When the reaction O-H* + AlMe2(OiPr) → O-AlMe2* + iPrOH (AlMe2(OiPr) = isopropoxodimethylaluminium) at a full inhibitor layer of (dimethylamino)trimethylsilane (bound by SiMe3(NMe2) + H* → SiC3H9* + C2H7N; 2.8 per nm²), less one molecule per cell, on a-SiO2 with a surface OH coverage of 4.1 per nm² (1.45 nm² cell) is calculated with optB88-vdW//r2SCAN+rVV10 (remark: not checked against measurements; from a constrained structure, not a true saddle; one patch of a glass that a learned potential made; the slab has a lower form; the true top may be higher), the transition-state energy relative to the separated reactants is -0.84 eV and the activation barrier from the adsorbed state is 0.34 eV. When the reaction HfCp(NMe2)3 → Hf(C5H5)(NMe2)2* + NMe2* (HfCp(NMe2)3 = (cyclopentadienyl)tris(dimethylamido)hafnium) at a full inhibitor layer of pivalic acid (bound by tBuCOOH → C5H9O2* + ½ H2; 3.8 per nm²), less one molecule per cell, on bare Ru(0001) (1.57 nm² cell) is calculated with rev-vdW-DF2//r2SCAN+rVV10 (remark: not checked against measurements; the inhibitors move aside, over an unknown barrier), the transition-state energy relative to the separated reactants is 1.46 eV, the activation barrier from the adsorbed state is 2.08 eV, the transition-state energy difference between the inhibited and uninhibited surfaces (inhibited − uninhibited, each at its best site) is 3.23 eV and the adsorbed-product state energy with respect to the isolated reactants is 0.57 eV. We ran rev-vdW-DF2//r2SCAN+rVV10 on the reaction N-[C2H6ClSi]* + MoCl5 → N-MoCl4* + [C2H6ClSi]Cl at a full inhibitor layer of dichlorodimethylsilane (bound by SiMe2Cl2 + H* → SiC2H6Cl* + HCl; 2.6 per nm²), less one molecule per cell, on amorphous Si3N4 with 4.3×10¹⁴ cm⁻² NH2 and 4.3×10¹⁴ cm⁻² NH (1.16 nm² cell) (remark: not checked against measurements; a structure isn't fully relaxed; from a constrained structure, not a true saddle; its edge-sharing tetrahedra may be unusually reactive; one patch of a glass that a learned potential made; the slab has a lower form) and found that its transition-state energy relative to the separated reactants is 3.18 eV and its activation barrier from the adsorbed state is 4.23 eV. We ran r2SCAN+rVV10 on the reaction O-H* + MoCl5 → O-MoCl4* + HCl at a full inhibitor layer of ethanol (bound by EtOH + OH* → C2H5O* + H2O; 5.9 per nm²) on a-HfO2 with a surface OH coverage of 6.7 per nm² (1.19 nm² cell) (remark: not checked against measurements; from a constrained structure, not a true saddle; one patch of a glass that a learned potential made) and found that its transition-state energy relative to the separated reactants is 0.19 eV, its activation barrier from the adsorbed state is 0.88 eV and its transition-state energy difference between the inhibited and uninhibited surfaces (inhibited − uninhibited, each at its best site) is 2.13 eV. When the reaction Ru(EtCp)(dmpd) → Ru(dmpd)* + EtCp* (Ru(EtCp)(dmpd) = (2,4-dimethylpentadienyl)(ethylcyclopentadienyl)ruthenium) on bare W(110) surface (1.13 nm² cell) is calculated with r2SCAN+rVV10 (remark: this method missed its lab check on barriers; a higher saddle may lie on the way; crowded by its periodic images; the saddle may be that of another motion), the transition-state energy relative to the separated reactants is -3.31 eV. When the reaction [CH3O]* + Ru(dmbd)(CO)3 → [CH3O]Ru(dmbd)(CO)2* + CO (Ru(dmbd)(CO)3 = tricarbonyl(2,3-dimethylbutadiene)ruthenium) at a full inhibitor layer of trimethoxy(propyl)silane (bound by Si(nPr)(OMe)3 → SiC5H13O2* + CH3O*; 1.7 per nm²), less one molecule per cell, on bare TiN(100) (1.78 nm² cell) is calculated with rev-vdW-DF2//r2SCAN+rVV10 (remark: not checked against measurements; from a constrained structure, not a true saddle; its electronic state is in doubt; the constraint may raise the top), the transition-state energy relative to the separated reactants is 1.25 eV and the activation barrier from the adsorbed state is 2.42 eV.